Simulation summary

Li₈O₂BrCl₃ (Amm2) by HSE06 => energy of mixing from Li4OBr2 and Li4OCl2 in the I4/mmm structure 4.057 meV/atom